Calculations on a parallel-plate capacitor of wurtzite-type Al0.67Sc0.33N(0001) with both Mo(110) plates grounded (8 cation planes thick, ordered alloy with zigzag chains of the rarer cation, bcc Mo strained to fit the film, abrupt single-domain model, polarized from bottom to top, with one N vacancy in the layer of cation plane 4 from the bottom, one per 83 Å², neutral cell, planes counted from the interface that the polarization points away from) with r²SCAN+rVV10 (remark: not checked against measurements) yield a change in band position relative to the Fermi level in cation plane 1 on introducing the defect of -0.06 eV, a change in band position relative to the Fermi level in cation plane 2 on introducing the defect of -0.21 eV, a change in band position relative to the Fermi level in cation plane 3 on introducing the defect of -0.31 eV, a change in band position relative to the Fermi level in cation plane 4 on introducing the defect of -0.54 eV, a change in band position relative to the Fermi level in cation plane 5 on introducing the defect of -0.34 eV and a change in band position relative to the Fermi level in cation plane 6 on introducing the defect of -0.24 eV.
With r²SCAN+rVV10, we obtain for a shorted FeCAP made of (001)-oriented Pca21 Hf0.5Zr0.5O2 and Ti(0001) electrodes (8 cation planes thick, ordered alloy, hcp Ti strained to fit the film, abrupt single-domain model, polarization counted from cubic fluorite, polarized from bottom to top, with one O moved from the film's outermost layer into the electrode at the top interface, one per 79 Å², neutral cell, planes counted from the interface that the polarization points away from) (remark: not checked against measurements; the film became distorted at an interface) a change in band position relative to the Fermi level in cation plane 1 on introducing the defect of 0.02 eV, a change in band position relative to the Fermi level in cation plane 2 on introducing the defect of 0.06 eV, a change in band position relative to the Fermi level in cation plane 3 on introducing the defect of 0.09 eV, a change in band position relative to the Fermi level in cation plane 4 on introducing the defect of 0.12 eV, a change in band position relative to the Fermi level in cation plane 5 on introducing the defect of 0.14 eV and a change in band position relative to the Fermi level in cation plane 6 on introducing the defect of 0.16 eV.
Calculations on a shorted FeCAP made of (111)-oriented Pca21 ZrO2 and Ru(0001) electrodes (6 cation planes thick, hcp Ru strained to fit the film, abrupt single-domain model, polarization counted from cubic fluorite, polarized from bottom to top, with one O vacancy just above cation plane 5 from the bottom (by its place in the cubic fluorite), on a site that is fourfold in the bulk, one per 46 Å², neutral cell, planes counted from the interface that the polarization points away from) with r²SCAN+rVV10 (remark: not checked against measurements) yield a change in band position relative to the Fermi level in cation plane 1 on introducing the defect of -0.09 eV, a change in band position relative to the Fermi level in cation plane 2 on introducing the defect of -0.24 eV, a change in band position relative to the Fermi level in cation plane 3 on introducing the defect of -0.43 eV, a change in band position relative to the Fermi level in cation plane 4 on introducing the defect of -0.66 eV, a change in band position relative to the Fermi level in cation plane 5 on introducing the defect of -0.46 eV and a change in band position relative to the Fermi level in cation plane 6 on introducing the defect of -0.10 eV.